{"formula": "SrSixGe1−xO3 (x = 0.125)", "sg": "C2/c, no. 15", "case": "randomly mixed alloy", "xc": "r²SCAN", "heat of formation [eV atom⁻¹]": -2.61}
{"formula": "orthorhombic CaTiO3", "case": "point defect Vac_Ca (q = 0), calcium chemical potential at its upper limit", "xc": "r²SCAN", "E_form [eV]": 9.86}
{"formula": "sphalerite ZnTe", "case": "H_i-P_Te pair", "xc": "r²SCAN", "pairing energy for P_Te (q = -1) + H_i (q = +1) -> (P_Te–H_i) (q = 0) (positive means attraction) [eV]": 1.26, "pairing energy for P_Te (q = -1) + H_i (q = -1) -> (P_Te–H_i) (q = -2) (positive means attraction) [eV]": -0.26}
{"formula": "InAsS3", "sg": "Cmc21, no. 36", "case": "point defect Mg_In, growth conditions most conducive to defect formation", "xc": "r²SCAN+rVV10 with HSE06 band edges", "formation energy E_f of the defect with charge +1 for a Fermi level at the top of the valence band [eV]": 1.33, "formation energy E_f of the defect with charge 0 for a Fermi level at the top of the valence band [eV]": 0.81, "formation energy E_f of the defect with charge -1 for a Fermi level at the top of the valence band [eV]": 0.82}